{"compound": "MgFeSiO₄ olivine", "method": "r2SCAN+U", "bulk modulus [GPa]": 137}
{"compound": "strontium beryllium silicide (SrBeSi)", "space_group": "P6₃/mmc", "system": "(0001) surface", "method": "DFT-r2SCAN", "surface energy [J/m2]": 1.18}
{"compound": "Cu₃O₂F₂", "space_group": "P2₁/c", "method": "r2SCAN+U+rVV10", "lead of the best altermagnetic order over the best other [meV per magnetic atom]": -4.1}
{"compound": "YMgPTe(101)", "space_group": "Pnma", "method": "r2SCAN+rVV10", "surface energy [J/m2]": 0.66}
{"compound": "MgB₃N₃Se", "space_group": "P-3", "method": "derived from diffusion Monte Carlo on cohesion (with LDA's fixed nodes) and from the RPA on formation and cohesion (on r2SCAN's orbitals)", "shortfall of the RPA's cohesive energy [eV per atom]": 0.30}
{"compound": "trititanium pentaoxide", "space_group": "C2", "method": "r2SCAN+U", "largest atomic moment [μB]": 0.59, "magnetisation [T]": 0.00, "lead of parallel spins over the best other order [meV per magnetic atom]": -22.1}
{"compound": "chromic arsenate", "space_group": "I4₁md", "method": "r2SCAN+U", "spin polarisation of a current along its best direction [%]": 0.00, "largest altermagnetic splitting [eV]": 0.00, "mean altermagnetic splitting [eV]": 0.000, "lead of the best altermagnetic order over the best other [meV per magnetic atom]": -0.9}
{"compound": "yttrium copper oxide (Y₃CuO₅)", "space_group": "Pbam", "method": "DFT-r2SCAN", "volume [Å³/atom]": 14.5}